First-principles data

rev-vdW-DF2 run on Ti(0001) with adsorbed Mo(CO)6 and no other surface species or termination layer, coverage 0.84 × 10¹⁴ cm⁻², molecular state (remark: the same calculation in r2SCAN+rVV10 missed its lab check; the program warned about an electronic state; at best metastable, as a reacted form is lower in r2SCAN+rVV10) finished: electronic adsorption energy ΔE_ads, exothermic negative = -11.20 eV